First-principles data

Compound	Symmetry	System	Functional	Result
Mg2RuSi2	C2/m	-	r2SCAN	magnetic moment 0.0 μB/atom
Sc6B8NF	P3m1	-	r2SCAN	ΔH_f -1.3 eV atom⁻¹
NASICON-type TlTi2(PO4)3	-	-	r2SCAN	stabilization energy due to electron self-trapping 0.66 eV; self-trapped electron level depth 1.53 eV
Sr20Ag17Au16	Cm	-	r2SCAN+rVV10	average volume per atom 27 A^3/atom
Ca5V2O10	P21/c	(100) surface	r2SCAN+U	ionisation energy 5.3 eV
Sr3Sc2N4	C2/c	-	HSE06	theoretical smallest valence-to-conduction band separation at the same k-point 3.17 eV; theoretical band gap with SOC 3.05 eV
BeGaPTe	R3m	-	r2SCAN+rVV10	magnetic moment 0.0 μB/atom
Sr3Sn5	Cmcm	-	r2SCAN	shear modulus of elasticity 21 GPa; tensile modulus 52 GPa